Calculated properties

| Formula | Space group | Functional | Plasma frequency ω_p [eV] | √⟨v_F²⟩ [×10⁵ m/s] | Bulk resistivity × electron mean free path [×10⁻¹⁶ Ω m²] | Plasma frequency along the direction where it is lowest [eV] | Maximum plasma energy ħω_p [eV] | Electrical resistivity times electron mean free path (ρ·λ) for transport along the best axis [×10⁻¹⁶ Ω m²] |
|---|---|---|---|---|---|---|---|---|
| Eu₂Sc₂Ge₂O | I4/mmm | r2SCAN | 1.17 | 2.67 | 105 | 0.95 | 1.26 | 93.8 |
| Ba2Rh3 | Fdd2 | r2SCAN | 2.26 | 2.26 | 24.4 | 1.41 | 2.80 | 17.1 |
| PuRu3B2 | P6/mmm | r2SCAN | 4.05 | 3.11 | 11.3 | 3.31 | 5.23 | 6.97 |
| Cu₂MnCr₃Se₈ | R-3m | r2SCAN | 2.03 | 3.32 | 41.2 | 2.02 | 2.05 | 40.9 |
| MnAlGe | Cm | r2SCAN | 3.92 | 5.38 | 18.2 | 2.40 | 5.62 | 9.44 |
| ZrPd₂Si₂ | Cmc2₁ | r2SCAN | 3.13 | 4.06 | 21.3 | 2.80 | 3.41 | 17.2 |
| Hf₂Pt₉Cu | P4/mmm | r2SCAN | 4.04 | 3.62 | 12.0 | 3.44 | 4.32 | 10.4 |
| BaPt₃As | Cmcm | r2SCAN | 3.37 | 4.24 | 20.7 | 2.32 | 4.48 | 12.4 |
| Y₆Ge₃AsS₂ | C2/m | r2SCAN | 2.48 | 3.88 | 33.7 | 1.92 | 2.78 | 28.8 |
| Mg3Ni2Sn3 | Cmcm | r2SCAN | 4.79 | 6.40 | 14.6 | 4.03 | 5.23 | 12.7 |
| Sc₄RhCu₂Al | R-3m | r2SCAN | 3.59 | 3.86 | 15.6 | 3.00 | 3.86 | 13.7 |
| ScPtIn2 | Cmcm | r2SCAN | 3.80 | 5.28 | 19.2 | 3.49 | 4.31 | 15.5 |
| Mg₃AuZn₈ | R3m | r2SCAN | 5.26 | 8.48 | 15.9 | 5.17 | 5.44 | 15.2 |
| Nb3Mo2Ru | Cmmm | r2SCAN | 5.20 | 5.32 | 10.9 | 5.11 | 5.34 | 10.6 |
| YSnSi | Cmcm | r2SCAN | 5.23 | 7.78 | 15.3 | 3.20 | 6.62 | 10.2 |
| Zr₄Ti₃ | P6₃/m | r2SCAN | 2.51 | 2.22 | 18.8 | 2.14 | 3.11 | 12.6 |